Computed values

1. Ag2CdSnSe2S2 (space group C2), substitutional Ru on the Sn site (Ru_Sn): the study of a defect (r2SCAN+rVV10, along one configuration coordinate) full width at half height of the defect luminescence band at 300 K 0.18 eV
2. Cd2Sn2AsP3 (space group C2): derived from HSE06, and from the study of doping limits (r2SCAN, against HSE06's band edges) energy difference between the n-type and p-type doping limits 1.29 eV
3. ε-silver vanadium oxide: r²SCAN E_f(V_O) at the surface 2.58 eV
4. Hf12Zr4CN15 (space group P-3m1), non-spin-polarized: r²SCAN V/N 11.8 Å³/atom
5. Fe3NiP2 (space group Amm2): r²SCAN (remark: the magnetic order is undecided) largest local moment 2.45 Bohr magnetons, Js 0.91 T, abs(P(EF)) 14 %, energy gain of the FM state over the most stable alternative spin configuration 1 meV per magnetic atom
6. CuBeGaSe3 (space group Cc): HSE06 ΔEf -0.71 eV per atom
7. (0001)-oriented Ti4NH3 surface (space group R-3m): RPBE (remark: on the Ti side of (0001), next to Ti) RPBE activation energy for N2* dissociation 0.89 eV, final-state energy EFS for N2 dissociation (adjacent fragments, RPBE) -5.11 eV
8. PaSc2 (space group R-3m): r²SCAN shear modulus 35 GPa, modulus of elasticity in tension 89 GPa
9. Hf4InC3 (space group P63/mmc): r²SCAN shear modulus 132 GPa, modulus of elasticity in tension 316 GPa
10. HfTa3Ga2 (space group P4/mmm): r²SCAN ΔEf -0.27 eV per atom
11. BiAl(BO3)2 (space group R-3): DD-r2SCANH with spin-orbit coupling theoretical E_gap 5.54 eV
12. LaCO (space group C2/m): r²SCAN high-frequency dielectric constant ε∞ (r2SCAN) 4.37